First-principles data

Calculations on the Al_Sn–Ga_Sn pair in rutile tin(IV) oxide (charge -1, spin 1/2, about Cs symmetry, nucleus: Sn with 6 O at 2.04 to 2.19 Å, 2.19 Å from the atom with the most spin) with DD-PBE0 on HSE06 geometries (remark: the isotropic part lacks core polarization) yield an a_iso(¹¹⁹Sn) of 145 MHz and an axial component b of the tin-119 hyperfine tensor (A∥ = A_iso + 2b) of 7.75 MHz.